First-principles data

* Al3P2As [P3m1], -0.8% biaxial strain in the (0001) plane: GGA-PBEsol energy relative to the unstrained cell 1.580 meV/atom, mean in-plane stress, positive in tension -1.449 GPa
* GeSiCSn [R3m], ε_[0001] = -1%, uniaxial: MACE-MPA-0 (machine-learned potential) energy relative to the unstrained cell 0.847 meV/atom, uniaxial stress, positive in tension -1.448 GPa
* Pb3Cd3S2Se4 [P4mm], -1.6% biaxial strain in the (110) plane: r²SCAN energy relative to the unstrained cell 6.304 meV/atom, mean in-plane stress, positive in tension -2.426 GPa
* Ga2AlAs3 [P-4m2], (110) in-plane biaxial strain of +4.5%: PET-MAD-S 1.6 (machine-learned potential) energy relative to the unstrained cell 28.75 meV/atom, mean in-plane stress, positive in tension 4.383 GPa
* MnFeNi [P3m1], +1.8% shear strain between [0001] and [1-100]: MEAM (force field) energy relative to the unstrained cell 0.538 meV/atom, shear stress 0.838 GPa
* skutterudite IrSb3, ε_[111] = +1.6%, uniaxial: GGA-PBEsol energy relative to the unstrained cell 2.836 meV/atom, uniaxial stress, positive in tension 2.299 GPa
* GaSc3O6 [R3], (0001) in-plane biaxial strain of -2%: PET-OMAD-S (machine-learned potential) energy relative to the unstrained cell 10.21 meV/atom, mean in-plane stress, positive in tension -7.412 GPa
* MgSnSiO5 [Amm2], +1.6% uniaxial strain along [001]: r²SCAN energy relative to the unstrained cell 1.870 meV/atom, uniaxial stress, positive in tension 3.351 GPa
* W3Mo5N8 [Cm], +2% biaxial strain in (001), no Poisson relaxation: PET-MAD-S 1.6 (machine-learned potential) energy relative to the unstrained cell 14.98 meV/atom, mean in-plane stress, positive in tension 11.49 GPa
* CuAu-ordered Ga2AsP, +3% biaxial strain in (001), no Poisson relaxation: SevenNet-l3i5 (machine-learned potential) energy relative to the unstrained cell 18.06 meV/atom, mean in-plane stress, positive in tension 4.084 GPa
* TaCoCu [Cmcm], +3% shear strain between [001] and [010]: PET-OMat-S (machine-learned potential) energy relative to the unstrained cell 2.606 meV/atom, shear stress 2.115 GPa
* WSeTe, two-dimensional (2D) nanosheet, in-plane strain: +2.4%, biaxial: GGA-PBEsol energy relative to the unstrained cell 14.58 meV/atom, mean in-plane stress, positive in tension 2.839 N/m
* Fe5Co4Pd [P4/mmm], +1% biaxial strain in the (001) plane: PET-OMat-S (machine-learned potential) energy relative to the unstrained cell 0.951 meV/atom, mean in-plane stress, positive in tension 1.235 GPa
* Zr2InC MAX phase, (0001) in-plane biaxial strain of +1%: PET-MAD-S 1.6 (machine-learned potential) energy relative to the unstrained cell 2.937 meV/atom, mean in-plane stress, positive in tension 2.550 GPa
* BaCaTi2O6 [P4/mmm], (110) in-plane biaxial strain of +3%: r²SCAN energy relative to the unstrained cell 23.50 meV/atom, mean in-plane stress, positive in tension 10.17 GPa
* HfZr4CN4 [R-3m], ε_[0001] = +3%, uniaxial: PET-OMAD-S (machine-learned potential) energy relative to the unstrained cell 9.301 meV/atom, uniaxial stress, positive in tension 8.233 GPa
* Ru3Ir2Co [C2/m], +1% biaxial strain in (100), no Poisson relaxation: PET-OMat-S (machine-learned potential) energy relative to the unstrained cell 5.611 meV/atom, mean in-plane stress, positive in tension 6.443 GPa
* CoFeNi2 [P4mm], -2% uniaxial strain along [001]: MACE-MPA-0 (machine-learned potential) energy relative to the unstrained cell 2.083 meV/atom, uniaxial stress, positive in tension -2.779 GPa
* Ag2Se [P212121], (001) in-plane biaxial strain of -0.75%: PET-MAD-S 1.6 (machine-learned potential) energy relative to the unstrained cell 0.381 meV/atom, mean in-plane stress, positive in tension -0.388 GPa
* InGaZnO4 [R3m], ε_[11-20] = -1%, uniaxial: PET-MAD-S 1.6 (machine-learned potential) energy relative to the unstrained cell 0.607 meV/atom, uniaxial stress, positive in tension -1.688 GPa
* GeSi3O8 [Immm], (001) in-plane biaxial strain of +1.5%: GGA-PBE energy relative to the unstrained cell 8.538 meV/atom, mean in-plane stress, positive in tension 10.37 GPa
* LiCuBr2, two-dimensional (2D) nanosheet, ΔL/L_0 = +1% along the in-plane direction orthogonal to a shortest lattice vector, other dimensions clamped: MACE-MPA-0 (machine-learned potential) energy relative to the unstrained cell 0.233 meV/atom, uniaxial stress, positive in tension 0.165 N/m
* W [Im-3m], (110) in-plane biaxial strain of +1.5%: EAM (force field) energy relative to the unstrained cell 11.99 meV/atom, mean in-plane stress, positive in tension 8.345 GPa
* GaAlPSb [P3m1], sheared by +2.25% between the [1-100] and [0001] axes: GGA-PBEsol energy relative to the unstrained cell 1.055 meV/atom, shear stress 0.611 GPa
* wurtzite ZnO [P63mc], +0.8% uniaxial strain along [1-100]: r²SCAN+D3(BJ)-ATM energy relative to the unstrained cell 0.277 meV/atom, uniaxial stress, positive in tension 0.948 GPa
* Ta3NbC4 [Cmmm], +1.5% uniaxial strain along [001]: PET-OMat-S (machine-learned potential) energy relative to the unstrained cell 3.202 meV/atom, uniaxial stress, positive in tension 5.919 GPa
* Hg4S2SeTe [P3m1], (11-20) in-plane biaxial strain of -3%: Stillinger-Weber (force field) energy relative to the unstrained cell 12.35 meV/atom, mean in-plane stress, positive in tension -2.387 GPa
* Pb2MgSSe2 [Immm], (010) in-plane biaxial strain of +2%: MACE-MPA-0 (machine-learned potential) energy relative to the unstrained cell 7.363 meV/atom, mean in-plane stress, positive in tension 2.116 GPa
* PbSnSeTe [P4/mmm], ε_[100] = +1.5%, uniaxial: AM05 energy relative to the unstrained cell 1.077 meV/atom, uniaxial stress, positive in tension 0.783 GPa
* Mg3Cd [Pm-3m], +1.6% uniaxial strain along [001]: CHGNet 0.3.0 (machine-learned potential) energy relative to the unstrained cell 0.240 meV/atom, uniaxial stress, positive in tension 0.236 GPa
* SnGeTe2 [C2/m], (100) in-plane biaxial strain of -0.75%: PET-MAD-S 1.6 (machine-learned potential) energy relative to the unstrained cell 0.539 meV/atom, mean in-plane stress, positive in tension -0.394 GPa
* TiSiO4 [P-6m2], ε_[1-100] = +2%, uniaxial: PET-OMAD-S (machine-learned potential) energy relative to the unstrained cell 1.885 meV/atom, uniaxial stress, positive in tension 1.522 GPa